Relaxed structures from a DFT study of the ligand transfer F* + Hhfac → hfac* + HF, which hands hfac to a top Al atom (originally bonded to 4 F and 2 O) on amorphous AlOF

They can include metastable forms and reference structures, such as a clean host or a free molecule. Learned potentials proposed many of the starting structures, and made any amorphous part.

A slab (Al36C5F42H2O38), relaxed in r2SCAN+rVV10 with the first 50 atoms held:
123
Lattice="11.8 0 0 0 11.8 0 0 0 27.5" pbc="T T F"
F 10.697 7.894 6
F 9.956 0.698 6.312
F 0.081 10.541 6.388
F 7.578 2.884 6.626
F 10.168 3.12 6.922
Al 11.182 9.065 7.038
F 0.736 4.896 7.112
F 4.406 11.67 7.09
F 0.494 1.266 7.216
F 5.581 4.692 7.21
Al 8.903 1.732 7.39
Al 10.992 11.716 7.613
F 3.149 5.864 7.743
O 7.801 0.434 7.751
O 10.007 10.14 7.834
Al 11.315 3.894 7.93
F 7.989 8.231 7.868
F 2.638 10.022 7.952
Al 6.657 3.512 8.078
O 0.449 8.503 8.326
O 5.63 2.116 8.474
Al 1.987 4.706 8.517
Al 3.735 11.307 8.586
O 10.121 1.186 8.706
Al 4.669 5.369 8.722
Al 6.506 0.613 8.793
F 8.25 3.054 8.789
O 0.904 3.211 8.783
F 10.396 4.955 8.819
Al 1.187 1.349 8.881
O 0.516 11.398 8.9
O 2.969 1.115 9.017
O 3.532 3.892 8.958
O 5.281 7.063 9.12
Al 8.951 9.459 9.069
Al 6.886 7.761 9.151
Al 1.305 9.852 9.228
F 1.041 6.029 9.378
O 5.343 11.234 9.398
Al 4.187 2.355 9.492
O 6.14 4.533 9.494
Al 11.675 7.544 9.806
O 9.956 8.141 9.762
O 7.263 9.385 9.835
O 7.86 6.577 10.014
F 2.766 10.49 10.148
Al 9.255 0.782 10.188
F 3.42 5.972 10.242
F 9.342 10.8 10.253
O 7.462 0.971 10.381
F 0.791 1.443 10.616
O 0.783 8.861 10.69
Al 5.932 10.287 10.815
Al 6.998 5.26 10.897
Al 4.441 7.228 10.88
O 4.865 8.918 10.973
O 4.965 2.041 11.085
Al 9.28 7.084 11.106
O 11.001 6.386 11.153
Al 6.726 2.128 11.532
F 2.407 3.416 11.529
O 10.01 1.233 11.637
O 7.487 3.704 11.733
O 5.562 6.05 11.671
F 11.769 3.494 11.766
O 4.712 11.159 11.994
F 2.642 1.08 12.187
Al 1.11 2.144 12.175
Al 11.63 5.184 12.243
O 3.232 7.78 12.224
O 8.214 5.971 12.308
Al 0.659 9.373 12.344
Al 3.747 9.609 12.26
F 6.895 9.873 12.368
Al 4.548 1.042 12.615
O 9.295 8.166 12.577
O 2.122 10.251 12.802
O 11.018 10.265 12.782
Al 10.571 0.214 12.872
O 1.429 5.416 12.921
O 6.396 1.259 13.064
Al 2.831 4.136 13.121
O 0.434 0.836 13.224
F 10.273 4.772 13.234
F 0.732 7.89 13.239
Al 8.316 4.437 13.282
F 4.096 2.882 13.361
Al 5.429 5.981 13.411
Al 2.392 6.845 13.455
Al 9.484 9.648 13.647
O 3.765 5.525 13.689
Al 8.13 7.275 13.677
O 9.023 11.45 13.696
F 1.627 2.989 13.756
Al 1.912 11.712 13.804
F 6.524 4.731 13.948
O 6.304 7.433 13.85
F 4.64 9.366 13.861
F 8.619 2.972 14.048
Al 6.411 9.258 14
F 3.599 0.448 14.159
Al 7.519 0.509 14.24
O 8.083 8.915 14.532
F 8.62 5.945 14.703
F 6.451 10.909 14.667
F 2.47 7.443 15.024
H 11.02 7.369 15.051
O 10.615 9.094 15.102
F 1.437 11.142 15.299
O 11.541 6.672 15.512
F 7.665 1.139 15.753
F 10.7 11.738 15.897
C 11.2 9.421 16.174
F 1.657 5.254 16.548
C 0.383 7.246 16.486
C 10.827 10.772 16.806
C 0.25 8.558 16.872
C 1.207 6.256 17.301
F 9.632 10.604 17.396
H 0.799 8.919 17.726
F 11.702 11.153 17.729
F 2.232 6.856 17.896
F 0.414 5.734 18.252

A slab (Al36C5F42H2O38), relaxed in r2SCAN+rVV10 with the first 50 atoms held:
123
Lattice="11.8 0 0 0 11.8 0 0 0 27.5" pbc="T T F"
F 10.697 7.894 6
F 9.956 0.698 6.312
F 0.081 10.541 6.388
F 7.578 2.884 6.626
F 10.168 3.12 6.922
Al 11.182 9.065 7.038
F 0.736 4.896 7.112
F 4.406 11.67 7.09
F 0.494 1.266 7.216
F 5.581 4.692 7.21
Al 8.903 1.732 7.39
Al 10.992 11.716 7.613
F 3.149 5.864 7.743
O 7.801 0.434 7.751
O 10.007 10.14 7.834
Al 11.315 3.894 7.93
F 7.989 8.231 7.868
F 2.638 10.022 7.952
Al 6.657 3.512 8.078
O 0.449 8.503 8.326
O 5.63 2.116 8.474
Al 1.987 4.706 8.517
Al 3.735 11.307 8.586
O 10.121 1.186 8.706
Al 4.669 5.369 8.722
Al 6.506 0.613 8.793
F 8.25 3.054 8.789
O 0.904 3.211 8.783
F 10.396 4.955 8.819
Al 1.187 1.349 8.881
O 0.516 11.398 8.9
O 2.969 1.115 9.017
O 3.532 3.892 8.958
O 5.281 7.063 9.12
Al 8.951 9.459 9.069
Al 6.886 7.761 9.151
Al 1.305 9.852 9.228
F 1.041 6.029 9.378
O 5.343 11.234 9.398
Al 4.187 2.355 9.492
O 6.14 4.533 9.494
Al 11.675 7.544 9.806
O 9.956 8.141 9.762
O 7.263 9.385 9.835
O 7.86 6.577 10.014
F 2.766 10.49 10.148
Al 9.255 0.782 10.188
F 3.42 5.972 10.242
F 9.342 10.8 10.253
O 7.462 0.971 10.381
F 0.773 1.472 10.62
O 0.8 8.85 10.687
Al 5.933 10.285 10.813
Al 6.996 5.256 10.888
Al 4.446 7.23 10.877
O 4.863 8.92 10.964
O 4.943 2.014 11.081
O 11.008 6.382 11.134
Al 9.296 7.072 11.103
Al 6.692 2.099 11.525
F 2.382 3.383 11.515
O 10.01 1.233 11.633
O 5.575 6.057 11.675
O 7.377 3.693 11.767
F 11.701 3.536 11.852
O 4.716 11.15 12.001
F 2.615 1.066 12.213
Al 1.067 2.17 12.188
Al 11.703 5.258 12.264
O 8.281 5.901 12.315
O 3.286 7.774 12.265
Al 0.671 9.36 12.345
Al 3.766 9.602 12.281
F 6.901 9.865 12.378
Al 4.529 1.03 12.621
O 9.294 8.148 12.573
O 11.023 10.252 12.745
O 1.54 5.434 12.815
O 2.134 10.24 12.811
Al 10.568 0.201 12.859
O 6.391 1.238 13.06
Al 2.853 4.139 13.092
O 0.416 0.843 13.228
F 0.758 7.867 13.216
F 4.102 2.873 13.337
Al 8.105 4.421 13.326
Al 5.405 6.008 13.411
Al 2.415 6.845 13.473
F 10.689 5.142 13.609
O 3.779 5.514 13.73
Al 8.186 7.241 13.701
Al 9.517 9.636 13.662
O 9.021 11.436 13.673
F 1.632 3.019 13.755
O 6.348 7.409 13.848
Al 1.909 11.723 13.787
F 4.682 9.351 13.876
F 8.848 3.088 13.969
F 6.413 4.679 13.972
Al 6.454 9.228 14.008
F 3.61 0.441 14.163
Al 7.517 0.463 14.213
O 8.123 8.877 14.551
F 8.483 5.817 14.708
F 6.488 10.876 14.702
H 10.983 6.024 15.027
F 2.388 7.367 15.064
O 10.564 9.531 15.181
F 1.432 11.174 15.288
O 10.951 6.949 15.364
F 7.685 1.244 15.65
F 0.968 5.137 16.095
F 10.783 0.131 16.28
C 11.16 9.582 16.266
C 11.744 7.24 16.354
C 0.054 8.504 16.856
C 0.644 6.06 17.02
C 11.014 10.889 17.07
F 1.729 6.414 17.686
H 0.676 8.679 17.719
F 0.269 11.136 17.842
F 11.588 5.478 17.876
F 9.941 10.731 17.872

A slab (Al36C5F42H2O38), relaxed in r2SCAN+rVV10 with the first 50 atoms held:
123
Lattice="11.8 0 0 0 11.8 0 0 0 27.5" pbc="T T F"
F 10.697 7.894 6
F 9.956 0.698 6.312
F 0.081 10.541 6.388
F 7.578 2.884 6.626
F 10.168 3.12 6.922
Al 11.182 9.065 7.038
F 0.736 4.896 7.112
F 4.406 11.67 7.09
F 0.494 1.266 7.216
F 5.581 4.692 7.21
Al 8.903 1.732 7.39
Al 10.992 11.716 7.613
F 3.149 5.864 7.743
O 7.801 0.434 7.751
O 10.007 10.14 7.834
Al 11.315 3.894 7.93
F 7.989 8.231 7.868
F 2.638 10.022 7.952
Al 6.657 3.512 8.078
O 0.449 8.503 8.326
O 5.63 2.116 8.474
Al 1.987 4.706 8.517
Al 3.735 11.307 8.586
O 10.121 1.186 8.706
Al 4.669 5.369 8.722
Al 6.506 0.613 8.793
F 8.25 3.054 8.789
O 0.904 3.211 8.783
F 10.396 4.955 8.819
Al 1.187 1.349 8.881
O 0.516 11.398 8.9
O 2.969 1.115 9.017
O 3.532 3.892 8.958
O 5.281 7.063 9.12
Al 8.951 9.459 9.069
Al 6.886 7.761 9.151
Al 1.305 9.852 9.228
F 1.041 6.029 9.378
O 5.343 11.234 9.398
Al 4.187 2.355 9.492
O 6.14 4.533 9.494
Al 11.675 7.544 9.806
O 9.956 8.141 9.762
O 7.263 9.385 9.835
O 7.86 6.577 10.014
F 2.766 10.49 10.148
Al 9.255 0.782 10.188
F 3.42 5.972 10.242
F 9.342 10.8 10.253
O 7.462 0.971 10.381
F 0.791 1.425 10.61
O 0.747 8.888 10.708
Al 5.936 10.284 10.826
Al 6.977 5.275 10.912
Al 9.282 7.045 11.045
Al 4.463 7.196 10.951
O 4.916 8.893 11.04
O 4.958 2.041 11.073
O 11 6.376 11.145
Al 6.71 2.14 11.496
F 2.413 3.398 11.488
O 10.034 1.224 11.626
F 11.778 3.483 11.724
O 7.532 3.682 11.661
O 5.583 6.036 11.763
O 4.719 11.157 12
F 2.651 1.07 12.172
Al 1.13 2.144 12.151
Al 11.623 5.166 12.227
O 3.207 7.8 12.235
O 8.325 5.937 12.283
Al 3.765 9.595 12.305
O 9.203 8.233 12.392
Al 0.653 9.357 12.388
F 6.988 9.982 12.42
Al 4.53 1.049 12.599
Al 10.607 0.252 12.889
O 1.41 5.4 12.901
O 2.117 10.248 12.854
O 10.981 10.255 12.866
O 6.377 1.298 13.048
Al 2.838 4.14 13.067
O 0.452 0.843 13.212
Al 8.369 4.371 13.172
F 10.283 4.671 13.229
F 4.094 2.867 13.338
F 0.689 7.87 13.253
Al 9.286 9.756 13.306
Al 2.381 6.825 13.459
O 3.755 5.518 13.588
Al 5.463 5.999 13.601
Al 8.228 7.286 13.618
F 1.639 2.986 13.72
O 6.444 7.493 13.73
O 9.012 11.553 13.673
F 6.664 4.707 13.843
Al 1.923 11.725 13.841
F 4.711 9.381 13.878
F 8.605 2.9 14.002
Al 6.484 9.252 14.093
F 3.622 0.454 14.154
Al 7.504 0.578 14.193
O 8.247 8.963 14.498
F 8.705 6.046 14.728
F 6.543 10.949 14.709
F 2.456 7.387 15.024
F 1.419 11.323 15.364
O 5.327 6.076 15.573
F 7.521 1.3 15.723
H 7.054 2.707 16.114
F 5.978 8.796 16.209
O 6.627 3.609 16.259
C 5.917 6.414 16.606
F 9.388 3.492 16.94
C 7.232 4.385 17.092
C 5.554 7.831 17.123
F 4.254 7.969 17.243
C 6.865 5.684 17.351
C 8.426 3.771 17.826
H 7.377 6.191 18.153
F 6.146 8.149 18.268
F 8.057 2.628 18.417
F 8.927 4.584 18.755

A slab (Al36C5F41HO38), relaxed in r2SCAN+rVV10 with the first 50 atoms held:
121
Lattice="11.8 0 0 0 11.8 0 0 0 27.5" pbc="T T F"
F 10.697 7.894 6
F 9.956 0.698 6.312
F 0.081 10.541 6.388
F 7.578 2.884 6.626
F 10.168 3.12 6.922
Al 11.182 9.065 7.038
F 0.736 4.896 7.112
F 4.406 11.67 7.09
F 0.494 1.266 7.216
F 5.581 4.692 7.21
Al 8.903 1.732 7.39
Al 10.992 11.716 7.613
F 3.149 5.864 7.743
O 7.801 0.434 7.751
O 10.007 10.14 7.834
Al 11.315 3.894 7.93
F 7.989 8.231 7.868
F 2.638 10.022 7.952
Al 6.657 3.512 8.078
O 0.449 8.503 8.326
O 5.63 2.116 8.474
Al 1.987 4.706 8.517
Al 3.735 11.307 8.586
O 10.121 1.186 8.706
Al 4.669 5.369 8.722
Al 6.506 0.613 8.793
F 8.25 3.054 8.789
O 0.904 3.211 8.783
F 10.396 4.955 8.819
Al 1.187 1.349 8.881
O 0.516 11.398 8.9
O 2.969 1.115 9.017
O 3.532 3.892 8.958
O 5.281 7.063 9.12
Al 8.951 9.459 9.069
Al 6.886 7.761 9.151
Al 1.305 9.852 9.228
F 1.041 6.029 9.378
O 5.343 11.234 9.398
Al 4.187 2.355 9.492
O 6.14 4.533 9.494
Al 11.675 7.544 9.806
O 9.956 8.141 9.762
O 7.263 9.385 9.835
O 7.86 6.577 10.014
F 2.766 10.49 10.148
Al 9.255 0.782 10.188
F 3.42 5.972 10.242
F 9.342 10.8 10.253
O 7.462 0.971 10.381
F 0.747 1.46 10.575
O 0.714 8.912 10.715
Al 5.908 10.281 10.806
Al 6.998 5.257 10.92
Al 4.423 7.231 10.875
Al 9.273 7.061 11.048
O 4.846 8.916 10.961
O 4.993 2.074 11.056
O 10.983 6.374 11.15
Al 6.732 2.13 11.533
F 2.4 3.495 11.491
O 9.999 1.217 11.662
F 11.783 3.481 11.745
O 5.564 6.072 11.675
O 7.525 3.687 11.84
F 2.725 1.158 11.984
O 4.695 11.154 11.981
Al 1.168 2.131 12.114
Al 11.61 5.157 12.226
O 3.187 7.781 12.189
Al 3.701 9.606 12.238
O 8.209 5.991 12.301
O 9.176 8.233 12.399
Al 0.577 9.412 12.394
F 6.85 9.852 12.384
Al 4.492 1.066 12.538
O 2.089 10.236 12.839
O 1.381 5.427 12.945
O 6.314 1.274 13.048
O 10.943 10.294 12.97
Al 10.538 0.358 13.056
O 0.542 0.782 13.095
Al 2.806 4.171 13.103
F 10.218 4.682 13.172
F 0.664 7.897 13.23
F 4.088 2.938 13.314
Al 9.251 9.757 13.301
Al 8.309 4.54 13.362
Al 5.387 6.016 13.413
Al 2.329 6.886 13.457
O 8.773 11.446 13.476
Al 8.143 7.333 13.619
F 1.634 2.977 13.711
O 3.73 5.562 13.673
F 4.605 9.318 13.826
F 6.499 4.784 13.93
O 6.32 7.431 13.877
Al 1.887 11.686 13.851
Al 6.368 9.218 14.021
F 3.549 0.507 14.068
Al 7.333 0.387 14.163
O 8.126 8.963 14.46
O 10.359 1.326 14.624
O 8.623 3.434 14.725
F 8.71 6.072 14.656
F 6.317 10.838 14.723
F 2.45 7.489 15.001
F 1.457 11.329 15.4
F 7.538 1.101 15.637
C 10.241 1.388 15.862
F 10.651 10.85 15.918
C 8.936 3.417 15.964
F 7.115 4.895 16.452
C 9.777 2.507 16.563
C 10.517 0.124 16.707
C 8.246 4.396 16.945
F 9.071 5.408 17.248
F 11.614 0.276 17.445
F 9.492 11.692 17.536
H 9.833 2.494 17.64
F 7.943 3.773 18.093

A slab (Al36C5F42H2O38), relaxed in r2SCAN+rVV10 with the first 50 atoms held:
123
Lattice="11.8 0 0 0 11.8 0 0 0 27.5" pbc="T T F"
F 10.697 7.894 6
F 9.956 0.698 6.312
F 0.081 10.541 6.388
F 7.578 2.884 6.626
F 10.168 3.12 6.922
Al 11.182 9.065 7.038
F 0.736 4.896 7.112
F 4.406 11.67 7.09
F 0.494 1.266 7.216
F 5.581 4.692 7.21
Al 8.903 1.732 7.39
Al 10.992 11.716 7.613
F 3.149 5.864 7.743
O 7.801 0.434 7.751
O 10.007 10.14 7.834
Al 11.315 3.894 7.93
F 7.989 8.231 7.868
F 2.638 10.022 7.952
Al 6.657 3.512 8.078
O 0.449 8.503 8.326
O 5.63 2.116 8.474
Al 1.987 4.706 8.517
Al 3.735 11.307 8.586
O 10.121 1.186 8.706
Al 4.669 5.369 8.722
Al 6.506 0.613 8.793
F 8.25 3.054 8.789
O 0.904 3.211 8.783
F 10.396 4.955 8.819
Al 1.187 1.349 8.881
O 0.516 11.398 8.9
O 2.969 1.115 9.017
O 3.532 3.892 8.958
O 5.281 7.063 9.12
Al 8.951 9.459 9.069
Al 6.886 7.761 9.151
Al 1.305 9.852 9.228
F 1.041 6.029 9.378
O 5.343 11.234 9.398
Al 4.187 2.355 9.492
O 6.14 4.533 9.494
Al 11.675 7.544 9.806
O 9.956 8.141 9.762
O 7.263 9.385 9.835
O 7.86 6.577 10.014
F 2.766 10.49 10.148
Al 9.255 0.782 10.188
F 3.42 5.972 10.242
F 9.342 10.8 10.253
O 7.462 0.971 10.381
F 0.791 1.443 10.617
O 0.783 8.861 10.69
Al 5.932 10.287 10.814
Al 6.998 5.261 10.897
Al 4.441 7.228 10.879
O 4.865 8.918 10.972
O 4.964 2.041 11.086
Al 9.28 7.085 11.106
O 11 6.387 11.154
Al 6.726 2.128 11.532
F 2.407 3.415 11.53
O 10.01 1.233 11.637
O 7.487 3.703 11.732
O 5.562 6.05 11.671
F 11.769 3.495 11.766
O 4.711 11.159 11.994
F 2.64 1.08 12.189
Al 1.11 2.145 12.174
Al 11.63 5.185 12.243
O 3.232 7.78 12.224
O 8.214 5.971 12.309
Al 0.659 9.372 12.345
Al 3.746 9.609 12.259
F 6.894 9.875 12.367
Al 4.548 1.042 12.616
O 9.294 8.168 12.575
O 2.122 10.251 12.802
O 11.019 10.264 12.783
Al 10.571 0.214 12.871
O 1.429 5.415 12.922
O 6.397 1.259 13.065
Al 2.831 4.136 13.121
O 0.433 0.836 13.225
F 10.273 4.772 13.235
F 0.732 7.889 13.24
Al 8.317 4.435 13.278
F 4.095 2.882 13.362
Al 5.43 5.981 13.411
Al 2.393 6.845 13.454
Al 9.484 9.648 13.646
O 3.766 5.525 13.688
Al 8.129 7.277 13.677
O 9.024 11.45 13.696
F 1.627 2.99 13.756
Al 1.912 11.712 13.803
F 6.528 4.732 13.949
O 6.303 7.434 13.85
F 4.639 9.367 13.861
F 8.619 2.971 14.047
Al 6.41 9.259 13.999
F 3.599 0.448 14.16
Al 7.52 0.509 14.24
O 8.082 8.917 14.531
F 8.625 5.955 14.709
F 6.45 10.91 14.667
F 2.471 7.442 15.023
H 11.012 7.358 15.057
O 10.614 9.093 15.103
F 1.435 11.141 15.297
O 11.538 6.665 15.517
F 7.671 1.137 15.753
F 10.697 11.737 15.905
C 11.202 9.419 16.174
F 1.66 5.253 16.55
C 0.384 7.243 16.487
C 10.831 10.77 16.81
C 0.253 8.555 16.87
C 1.214 6.256 17.302
F 9.639 10.598 17.407
H 0.805 8.918 17.722
F 11.711 11.149 17.729
F 2.242 6.86 17.889
F 0.427 5.737 18.26

A slab (Al36C5F42H2O38), relaxed in r2SCAN+rVV10 with the first 50 atoms held:
123
Lattice="11.8 0 0 0 11.8 0 0 0 27.5" pbc="T T F"
F 10.697 7.894 6
F 9.956 0.698 6.312
F 0.081 10.541 6.388
F 7.578 2.884 6.626
F 10.168 3.12 6.922
Al 11.182 9.065 7.038
F 0.736 4.896 7.112
F 4.406 11.67 7.09
F 0.494 1.266 7.216
F 5.581 4.692 7.21
Al 8.903 1.732 7.39
Al 10.992 11.716 7.613
F 3.149 5.864 7.743
O 7.801 0.434 7.751
O 10.007 10.14 7.834
Al 11.315 3.894 7.93
F 7.989 8.231 7.868
F 2.638 10.022 7.952
Al 6.657 3.512 8.078
O 0.449 8.503 8.326
O 5.63 2.116 8.474
Al 1.987 4.706 8.517
Al 3.735 11.307 8.586
O 10.121 1.186 8.706
Al 4.669 5.369 8.722
Al 6.506 0.613 8.793
F 8.25 3.054 8.789
O 0.904 3.211 8.783
F 10.396 4.955 8.819
Al 1.187 1.349 8.881
O 0.516 11.398 8.9
O 2.969 1.115 9.017
O 3.532 3.892 8.958
O 5.281 7.063 9.12
Al 8.951 9.459 9.069
Al 6.886 7.761 9.151
Al 1.305 9.852 9.228
F 1.041 6.029 9.378
O 5.343 11.234 9.398
Al 4.187 2.355 9.492
O 6.14 4.533 9.494
Al 11.675 7.544 9.806
O 9.956 8.141 9.762
O 7.263 9.385 9.835
O 7.86 6.577 10.014
F 2.766 10.49 10.148
Al 9.255 0.782 10.188
F 3.42 5.972 10.242
F 9.342 10.8 10.253
O 7.462 0.971 10.381
F 0.773 1.472 10.62
O 0.8 8.85 10.687
Al 5.933 10.285 10.813
Al 6.996 5.256 10.888
Al 4.446 7.23 10.877
O 4.863 8.92 10.964
O 4.943 2.014 11.081
O 11.008 6.382 11.134
Al 9.296 7.072 11.103
Al 6.692 2.099 11.525
F 2.382 3.383 11.515
O 10.01 1.233 11.633
O 5.575 6.057 11.675
O 7.377 3.693 11.768
F 11.701 3.536 11.852
O 4.716 11.151 12.001
F 2.615 1.067 12.213
Al 1.067 2.17 12.188
Al 11.703 5.258 12.264
O 8.282 5.901 12.315
O 3.286 7.774 12.265
Al 0.671 9.36 12.345
Al 3.766 9.602 12.281
F 6.901 9.865 12.378
Al 4.529 1.03 12.621
O 9.294 8.148 12.573
O 11.023 10.253 12.744
O 1.539 5.434 12.815
O 2.134 10.24 12.811
Al 10.568 0.202 12.859
O 6.391 1.238 13.06
Al 2.853 4.139 13.092
O 0.416 0.843 13.228
F 0.758 7.867 13.216
F 4.102 2.873 13.337
Al 8.106 4.421 13.326
Al 5.405 6.008 13.411
Al 2.415 6.845 13.473
F 10.689 5.142 13.61
O 3.779 5.514 13.73
Al 8.186 7.241 13.701
Al 9.516 9.636 13.661
O 9.021 11.436 13.673
F 1.632 3.019 13.755
O 6.348 7.409 13.848
Al 1.909 11.724 13.787
F 4.682 9.351 13.875
F 8.848 3.088 13.969
F 6.413 4.679 13.972
Al 6.454 9.228 14.008
F 3.61 0.441 14.163
Al 7.517 0.463 14.213
O 8.123 8.877 14.55
F 8.484 5.818 14.708
F 6.488 10.876 14.702
H 10.988 6.022 15.033
F 2.387 7.366 15.064
O 10.565 9.529 15.179
F 1.432 11.174 15.288
O 10.955 6.948 15.366
F 7.685 1.244 15.65
F 0.97 5.136 16.106
F 10.78 0.131 16.276
C 11.161 9.583 16.263
C 11.749 7.242 16.356
C 0.057 8.507 16.855
C 0.648 6.064 17.026
C 11.011 10.89 17.067
F 1.736 6.421 17.688
H 0.678 8.685 17.718
F 0.264 11.139 17.841
F 11.594 5.488 17.888
F 9.937 10.729 17.867

A slab (Al36C5F42H2O38), relaxed in r2SCAN+rVV10 with the first 50 atoms held:
123
Lattice="11.8 0 0 0 11.8 0 0 0 27.5" pbc="T T F"
F 10.697 7.894 6
F 9.956 0.698 6.312
F 0.081 10.541 6.388
F 7.578 2.884 6.626
F 10.168 3.12 6.922
Al 11.182 9.065 7.038
F 0.736 4.896 7.112
F 4.406 11.67 7.09
F 0.494 1.266 7.216
F 5.581 4.692 7.21
Al 8.903 1.732 7.39
Al 10.992 11.716 7.613
F 3.149 5.864 7.743
O 7.801 0.434 7.751
O 10.007 10.14 7.834
Al 11.315 3.894 7.93
F 7.989 8.231 7.868
F 2.638 10.022 7.952
Al 6.657 3.512 8.078
O 0.449 8.503 8.326
O 5.63 2.116 8.474
Al 1.987 4.706 8.517
Al 3.735 11.307 8.586
O 10.121 1.186 8.706
Al 4.669 5.369 8.722
Al 6.506 0.613 8.793
F 8.25 3.054 8.789
O 0.904 3.211 8.783
F 10.396 4.955 8.819
Al 1.187 1.349 8.881
O 0.516 11.398 8.9
O 2.969 1.115 9.017
O 3.532 3.892 8.958
O 5.281 7.063 9.12
Al 8.951 9.459 9.069
Al 6.886 7.761 9.151
Al 1.305 9.852 9.228
F 1.041 6.029 9.378
O 5.343 11.234 9.398
Al 4.187 2.355 9.492
O 6.14 4.533 9.494
Al 11.675 7.544 9.806
O 9.956 8.141 9.762
O 7.263 9.385 9.835
O 7.86 6.577 10.014
F 2.766 10.49 10.148
Al 9.255 0.782 10.188
F 3.42 5.972 10.242
F 9.342 10.8 10.253
O 7.462 0.971 10.381
F 0.791 1.425 10.61
O 0.747 8.888 10.707
Al 5.936 10.284 10.826
Al 6.977 5.275 10.912
Al 9.282 7.045 11.045
Al 4.463 7.196 10.95
O 4.916 8.893 11.04
O 4.958 2.041 11.073
O 11 6.376 11.145
Al 6.71 2.14 11.496
F 2.413 3.399 11.487
O 10.034 1.224 11.625
F 11.779 3.483 11.724
O 7.532 3.682 11.661
O 5.583 6.036 11.763
O 4.719 11.157 12
F 2.651 1.071 12.171
Al 1.131 2.144 12.15
Al 11.623 5.166 12.227
O 3.206 7.8 12.235
O 8.325 5.938 12.283
Al 3.765 9.595 12.304
O 9.203 8.233 12.391
Al 0.653 9.357 12.388
F 6.988 9.982 12.42
Al 4.529 1.049 12.599
Al 10.607 0.252 12.889
O 1.41 5.4 12.901
O 2.117 10.248 12.854
O 10.981 10.255 12.866
O 6.377 1.298 13.048
Al 2.838 4.14 13.067
O 0.452 0.843 13.212
Al 8.369 4.371 13.171
F 10.283 4.67 13.229
F 4.094 2.867 13.338
F 0.688 7.87 13.253
Al 9.285 9.757 13.306
Al 2.381 6.825 13.459
O 3.755 5.518 13.587
Al 5.463 5.999 13.601
Al 8.229 7.287 13.618
F 1.64 2.986 13.72
O 6.444 7.493 13.73
O 9.012 11.553 13.673
F 6.664 4.707 13.843
Al 1.922 11.724 13.841
F 4.711 9.381 13.878
F 8.605 2.9 14.001
Al 6.484 9.252 14.094
F 3.62 0.455 14.154
Al 7.504 0.578 14.193
O 8.247 8.963 14.498
F 8.707 6.047 14.729
F 6.543 10.949 14.709
F 2.455 7.387 15.024
F 1.417 11.321 15.364
O 5.327 6.076 15.572
F 7.521 1.301 15.723
H 7.054 2.708 16.114
F 5.98 8.797 16.209
O 6.627 3.61 16.26
C 5.917 6.415 16.605
F 9.388 3.492 16.937
C 7.233 4.386 17.091
C 5.554 7.831 17.122
F 4.253 7.97 17.239
C 6.866 5.685 17.35
C 8.428 3.773 17.824
H 7.378 6.192 18.152
F 6.143 8.149 18.268
F 8.059 2.631 18.418
F 8.93 4.587 18.752
